Calculated properties

PBEsol+D3 gives CO2-III (space group Cmce) (+2.25% biaxial strain in the (010) plane) a calculated Eg (direct) of 7.231 eV.
r2SCAN+rVV10 predicts that SnTe2Zn (space group P6_3mc) has an electron effective mass of 0.29 m_e.